Computed values

| crystal | symmetry | system | method | computed VBM–CBM gap [eV] |
|---|---|---|---|---|
| In2AuAlSb4 | P-4m2 | on the lattice of In2GaAlSb4 | DFT (PBE) | 0.0 |